{"formula": "KHgCdF₆", "sg": "P312", "xc": "r2SCAN", "unsigned on-site spin magnetic moment (Hg, w/ SOC) [μB]": 0.29, "total spin mag. moment incl. SO coupling [μB per formula unit]": 0.97}
{"formula": "Ag₆AmF₁₂", "sg": "P1̄", "xc": "r2SCAN", "unsigned on-site spin magnetic moment (Am, w/ SOC) [μB]": 4.39}
{"formula": "HgNpSnBr₆", "sg": "P312", "xc": "r2SCAN+rVV10", "unsigned on-site spin magnetic moment (Np, w/ SOC) [μB]": 2.88, "total spin mag. moment incl. SO coupling [μB per formula unit]": 2.88}
{"formula": "EuLu2Po4", "sg": "P2/m", "xc": "r2SCAN+rVV10", "unsigned on-site spin magnetic moment (Eu, w/ SOC) [μB]": 6.88, "total spin mag. moment incl. SO coupling [μB per formula unit]": 6.98}
{"formula": "Tl₃Cr₂UTe₆", "sg": "C2/m", "xc": "r2SCAN+rVV10", "unsigned on-site spin magnetic moment (Cr, w/ SOC) [μB]": 3.45, "unsigned on-site spin magnetic moment (U, w/ SOC) [μB]": 2.25, "total spin mag. moment incl. SO coupling [μB per formula unit]": 8.91}
{"formula": "Sc₂InPuO₈", "sg": "Cmmm", "xc": "r2SCAN", "unsigned on-site spin magnetic moment (Pu, w/ SOC) [μB]": 1.07}
{"formula": "CsMnI2Br", "sg": "I4cm", "xc": "r2SCAN+U+rVV10", "unsigned on-site spin magnetic moment (Mn, w/ SOC) [μB]": 4.41}
{"formula": "USe2Cl2", "sg": "C2/m", "xc": "r2SCAN+rVV10", "unsigned on-site spin magnetic moment (U, w/ SOC) [μB]": 1.84}
{"formula": "MnAu₃Zn₅", "sg": "P6₃/mcm", "xc": "r2SCAN", "unsigned on-site spin magnetic moment (Mn, w/ SOC) [μB]": 4.06}
{"formula": "MgHf₅Co₆", "sg": "Immm", "xc": "r2SCAN", "unsigned on-site spin magnetic moment (Hf, w/ SOC) [μB]": 0.22, "unsigned on-site spin magnetic moment (Co, w/ SOC) [μB]": 1.22, "total spin mag. moment incl. SO coupling [μB per formula unit]": 4.22}
{"formula": "NaAgPuCl₆", "sg": "P3̄1c", "xc": "r2SCAN+rVV10", "unsigned on-site spin magnetic moment (Pu, w/ SOC) [μB]": 3.70, "total spin mag. moment incl. SO coupling [μB per formula unit]": 3.84}
{"formula": "Cs₂LiNpCl₆", "sg": "Fm3̄m", "xc": "r2SCAN+U", "unsigned on-site spin magnetic moment (Np, w/ SOC) [μB]": 3.56, "total spin mag. moment incl. SO coupling [μB per formula unit]": 3.88}
{"formula": "MgTiSn(PO₄)₃", "sg": "R3c", "xc": "r2SCAN+U", "unsigned on-site spin magnetic moment (Ti, w/ SOC) [μB]": 0.71, "total spin mag. moment incl. SO coupling [μB per formula unit]": 1.00}
{"formula": "MgHgNiF₆", "sg": "P3̄1c", "xc": "r2SCAN+U", "unsigned on-site spin magnetic moment (Ni, w/ SOC) [μB]": 1.74}
{"formula": "Rb₂NaWF₆", "sg": "Fm3̄m", "xc": "r2SCAN+U", "unsigned on-site spin magnetic moment (W, w/ SOC) [μB]": 1.48, "total spin mag. moment incl. SO coupling [μB per formula unit]": 2.96}
{"formula": "Sc5NpN6", "sg": "C2/m", "xc": "r2SCAN", "unsigned on-site spin magnetic moment (Np, w/ SOC) [μB]": 2.29}